DFT results

| Compound | Symmetry | Functional | Distance to the next valence band [eV] |
|---|---|---|---|
| MgTe | R3m | r²SCAN+rVV10 | 0.00 |
| Ag2Mg3F8 | C2/m | DFT-r2SCAN | 0.00 |
| Li2TaNbRu2Si2 | P-4m2 | DFT-r2SCAN | 0.01 |
| Cs8As2Se | Immm | r²SCAN+rVV10 | 0.00 |
| CsAg(NO3)2 | C2/m | DFT-r2SCAN | 0.00 |
| BGSe | Pmn2_1 | r²SCAN+rVV10 | 0.00 |
| Fr2TaSCl5 | I4mm | r²SCAN+rVV10 | 0.00 |
| K3Lu(BO3)2 | Pnnm | DFT-r2SCAN | 0.00 |
| RbLiPbO2 | C2/m | r²SCAN+rVV10 | 0.37 |
| ScB3O6 | C2 | DFT-r2SCAN | 0.57 |
| KSrAsCl6 | P312 | r²SCAN+rVV10 | 0.79 |
| La3BiTe3 | R-3 | r²SCAN+rVV10 | 0.00 |